DFT results

[BKS (force field)] rutile-type silica, (110) surface plane, 11.9-Å-thick slab: surface energy σ = 2.9 J/m2; vs measured: SiO2 (amorphous): mean surface energy = 0.26 J/m² (296 K, total surface energy (enthalpy), heat of solution)
[DFT-PBEsol] Al2V3TiC2 (P3m1, no. 156), (11-20) surface plane, 5.8-Å-thick slab: surface energy σ = 3.0 J/m2